{"compound": "HgPb₂S₄Sn", "space_group": "P2/m", "method": "GGA-PBEsol", "remark": "doubtful: the cell and its end members may not have kept one structure", "energy of mixing from Pb3SnS4 and Hg3SnS4 in the Cmmm structure [meV/atom]": 30.34}